Formula, Symmetry, Case, Method, DOS near E_F (about ±0.4 eV) [states/eV per atom]
intermetallic RhSn2, "Fm-3m, No. 225", "point defect Bi_Sn, 1-in-16 replacement", PBEsol, 0.380
niobium nitride (Nb4N5), "I4/m, No. 87", "point defect Hf_Nb, 1-in-16 replacement", r2SCAN, 0.207